DFT results

formula	symmetry	functional	remark	result	measured
Ar(100) grown on B₆O(011̄2)	-	r2SCAN+rVV10 with HSE06 band edges	-	valence offset (film less substrate) -4.64 eV; conduction offset (film less substrate) 2.97 eV	-
Cr(110) on TaN(110) (rock salt structure)	-	r2SCAN+rVV10	-	spacing 1.81 Å	-
TaN/ZnTe(110) metal-semiconductor junction	-	r2SCAN with HSE06 band edges	this method failed a lab check: a barrier's change between two contacts on one III–V crystal; this method failed a lab check: a barrier's change between two nitrides or other such compounds on Si or Ge	electron barrier 0.922 eV; hole barrier 1.04 eV	-
MgO(100) grown on GaAs(110)	-	r2SCAN+rVV10 with HSE06 band edges	-	valence offset (film less substrate) -1.17 eV; conduction offset (film less substrate) 4.22 eV	the interface of GaAs with MgO: valence band offset = 4.2 eV (GaAs's edge is the higher, n-type GaAs); the interface of MgO with GaAs: conduction band offset = 2.2 eV (in size, (001) face, MgO on GaAs(001), photoemission)
Fm-3m NiSi2(110) on Pm-3m BaSnO3(100)	-	r2SCAN+rVV10	-	shortest distance across 1.69 Å; interface dipole 0.410 eV	-
TbZn(100) deposited on LiCl(100)	-	r2SCAN+rVV10	this method failed a lab check: work of separation	work of separation 0.932 J/m²	-
CdTe(110) deposited on PbTe(110), coincidence cell 2	-	r2SCAN+rVV10	-	work of separation 0.686 J/m²; shortest distance across 2.86 Å; interface dipole 0.371 eV	-
Fm-3m TiN(100) on Pnma SrSnO3(010)	-	r2SCAN+rVV10	-	shortest distance across 2.13 Å; interface dipole -0.204 eV	-
BaSnO₃(100) deposited on ThOTe(001), coincidence cell 2	-	r2SCAN+rVV10	-	work of separation 0.391 J/m²; shortest distance across 3.26 Å; interface dipole 0.386 eV	-
Ta₃Al₂C(100) deposited on Mo(100)	-	r2SCAN+rVV10	-	work of separation 5.91 J/m²; shortest distance across 2.01 Å; contact potential 0.424 eV	-
P-43m Cu3TaSe4(100) on I41/amd TiO2(112)	-	r2SCAN+rVV10 with HSE06 band edges	-	valence offset (film less substrate) 2.65 eV; conduction offset (film less substrate) 1.45 eV	-
PtSi(100) contact to hexagonal GaN(101̄0)	-	r2SCAN+rVV10 with HSE06 band edges	this method failed a lab check: a barrier's change between two metals on one substrate	electron barrier 1.30 eV; hole barrier 1.90 eV	PtSi on GaN: Schottky barrier for electrons = 0.8 eV (approximate value)
In₃BrF₂	Pn3̄m	r2SCAN+rVV10	-	density 3.86 g/cm³; cohesive energy 3.22 eV/atom	-
Cu(111) deposited on YAg(111)	-	r2SCAN+rVV10	-	work of separation 2.61 J/m²; shortest distance across 2.57 Å; contact potential 1.49 eV	-
hexagonal MoTe₂(0001) deposited on Be₂C(111)	-	r2SCAN+rVV10	-	work of separation 0.410 J/m²; shortest distance across 3.18 Å; interface dipole 0.596 eV	-
Hf₃P	Cmcm	r2SCAN	-	formation energy -0.8 eV per atom	-
C2/m Ni3Sn4(001) on R-3 In6WO12(11-20)	-	r2SCAN+rVV10	-	shortest distance across 2.03 Å; interface dipole 0.574 eV	-
CaₓPb₁₋ₓGeO₃ (x = 0.5)–NaSbO₃ heterointerface on LSAT(001)	-	a dielectric-dependent hybrid + spin-orbit coupling	-	hole barrier from the first layer into the second 1.88 eV; calculated first layer's gap 1.82 eV; calculated second layer's gap 3.63 eV	-
I-42d AgInS2(101) on Fm-3m PbS(110)	-	r2SCAN+rVV10 with HSE06 band edges	-	valence offset (film less substrate) -0.341 eV; conduction offset (film less substrate) 0.669 eV	-
NiAl(110) contact to tetragonal GeO₂(110)	-	r2SCAN+rVV10 with HSE06 band edges	this method failed a lab check: a barrier's change between two metals on one substrate	electron barrier 0.607 eV; hole barrier 3.14 eV	-
MgAl₂O₄(111) grown on ZnGa₂O₄(111), coincidence cell 3	-	r2SCAN+rVV10 with HSE06 band edges	-	valence offset (film less substrate) -0.358 eV; conduction offset (film less substrate) 2.49 eV	-
Cu(100) deposited on tetragonal MoO₂(001)	-	r2SCAN+rVV10	-	work of separation 1.79 J/m²; shortest distance across 2.00 Å; contact potential 0.371 eV	-
CdF₂(111) deposited on InGaO₃(0001)	-	r2SCAN+rVV10	-	work of separation 1.11 J/m²; shortest distance across 1.87 Å; interface dipole -0.980 eV	-
V₂Se₉(110) deposited on GaP(110)	-	r2SCAN+rVV10	-	work of separation 0.618 J/m²; shortest distance across 2.26 Å; interface dipole -0.337 eV	-